DFT results

| compound | system | method | remark | mean static permittivity (at fixed strain) | static permittivity normal to the film (at fixed strain) | mean optical permittivity | static permittivity along the long axis a (at fixed strain) | static permittivity along b (at fixed strain) | static permittivity along the polar axis c (at fixed strain) |
|---|---|---|---|---|---|---|---|---|---|
| aluminum-doped ZrO₂ in the polar Pca2_1 phase, Al on 6.25% of cation sites with compensating V_O on 1.56% of O sites | (111) film at -1% biaxial strain, one quasi-random Zr30Al2O63 cell | DFT-LDA | not checked against measurements | 39.2 | 39.0 | 5.37 | 20.9 | 28.1 | 68.8 |